With PET-OMat-S (machine-learned potential), we obtain for BiNiIrSrSb (P4/nmm) a lowest zone-center optical phonon frequency (negative if imaginary) of 43.57 cm-1.
Calculations on ordered IrGa0.2Al0.8 (P4/mmm) with PET-OMat-S (machine-learned potential) yield a lowest zone-center optical phonon frequency (negative if imaginary) of 55.98 cm-1.
With PBEsol, we obtain for ZnNi2Pd (P4/mmm) a lowest zone-center optical phonon frequency (negative if imaginary) of 140.9 cm-1.
Calculations on AlGa2Ni4Y (R-3m) with PBEsol yield a lowest zone-center optical phonon frequency (negative if imaginary) of 89.48 cm-1.
With r2SCAN, we obtain for Hf7Ta (I4/mmm) a lowest zone-center optical phonon frequency (negative if imaginary) of -64.29 cm-1.
Calculations on AuEu (Cmcm) with PET-OMat-S (machine-learned potential) yield a lowest zone-center optical phonon frequency (negative if imaginary) of 57.22 cm-1.
With PET-OMat-S (machine-learned potential), we obtain for Ti2CrN (P63/mmc) a lowest zone-center optical phonon frequency (negative if imaginary) of 38.12 cm-1.
Calculations on ordered NbW0.2Mo0.8 (P4/mmm) with HSE06 yield a lowest zone-center optical phonon frequency (negative if imaginary) of 43.04 cm-1.
With r2SCAN, we obtain for Cu2Mg2Sr (I4/mmm) a lowest zone-center optical phonon frequency (negative if imaginary) of 106.9 cm-1.
With SevenNet-l3i5+D3(BJ) (machine-learned potential), we obtain for C10H8N2O2Se (P-1) a lowest zone-center optical phonon frequency (negative if imaginary) of 41.43 cm-1.
With PBEsol, we obtain for Rb6H4ClF (C2/m) a lowest zone-center optical phonon frequency (negative if imaginary) of 37.36 cm-1, an orientationally averaged electronic relative permittivity ε_r,∞ of 2.689 and an isotropically averaged refractive index n(λ → ∞) of 1.640.
Calculations on HgZn3S3Se (Amm2) with PET-OMat-S (machine-learned potential) yield a lowest zone-center optical phonon frequency (negative if imaginary) of 34.63 cm-1.